When the (001) surface of KI (space group Fm-3m) (7.0 Å film) is calculated with HSE06@PBE, the calculated direct gap E_g,dir is 4.983 eV. Experimentally, bulk KI (rocksalt, Fm-3m) has a band gap of 6.0 eV.
We ran PBE on the (110) surface plane of Fe-Co compound Fe2Co (space group Cmme) (4.6 Å thick) and found that its DOS within ~0.2 eV of E_F is 1.048 states/eV per atom, its spin polarization near the Fermi level is -60.75 % and its max. atomic spin moment m_s is 2.788 Bohr magnetons.